Within r²SCAN+rVV10, BaLi₂Sb₂ [No. 139] is found to have a net magnetic moment of 0.00 μB/atom.
NiCr2O4 [Fd-3m] was studied in DFT-r2SCAN, where its density equals 5.25 g/cm³, its energy above competing phases equals 29 meV/atom and its cohesive energy equals 5.33 eV/atom. When it is measured, the density is 5.27 g/cm³ (spinel).
Within DFT-r2SCAN, Mo₃Tl₄Se₃ [No. 176] is found to have a formation energy of -0.32 eV/atom.
Sr2LaFe3O9 [P-3c1] was studied in r²SCAN+U, where its volume equals 11.6 Å³/atom.